| Formula | Space group | Functional | Remark | Alloy formation enthalpy from the P21/m parent compounds LaYO<sub>3</sub> and LaScO<sub>3</sub> [meV/atom] |
|---|---|---|---|---|
| ScYLa<sub>2</sub>O<sub>6</sub> | #6 | MACE-MPA-0 (machine-learned potential) | doubtful: the cell and its end members may not have kept one structure | 31.42 |